Simulation summary

O dangling bond (backed by one Hf) with Cl in place of the O near the interface of amorphous HfO2 on monolayer WSe2, 1.3 Å into the a-HfO2 from interface 1
functional: HSE06+D3(BJ)
remark: one site in one model; not checked against measurements
passivation reaction energy (negative if exothermic) exchanging atoms with Cl2 molecules and O2 molecules (Fermi level at mid-gap of monolayer WSe2): -0.88 eV